Simulation summary

O vacancy in the near-interface region of SiO2 on polar-face Al0.25Ga0.75N, 2.7 Å into amorphous SiO2 from interface 2 (N face, (000-1), of Al0.25Ga0.75N), site bonded to 2 Si
functional: r2SCAN
remark: one site in one model; a metastable level in HSE06; not converged with the cell's size; the same calculation in HSE06 missed its lab check
trap energy E_T − E_V for the +1/0 transition, with respect to the Al0.25Ga0.75N valence band: 2.01 eV

near-interface Ga vacancy, Si3N4 on the polar faces of Al0.25Ga0.75N, interface 1 (Si3N4 against metal-polar (0001) Al0.25Ga0.75N), 0.7 Å into Al0.25Ga0.75N, bonded to 4 N
functional: HSE06
remark: one site in one model; this method missed its lab check
trap energy E_T − E_V for the -1/-2 transition, with respect to the Al0.25Ga0.75N valence band: 2.28 eV
thermodynamic transition level (-1/-2), energy below the conduction band edge of Al0.25Ga0.75N: 1.44 eV
(-1/-2) charge transition level above the VBM of amorphous Si3N4: 1.54 eV
E_c − E(-1/-2), amorphous Si3N4: 2.90 eV
trap energy E_T − E_V for the -2/-3 transition, with respect to the Al0.25Ga0.75N valence band: 2.83 eV
thermodynamic transition level (-2/-3), energy below the conduction band edge of Al0.25Ga0.75N: 0.89 eV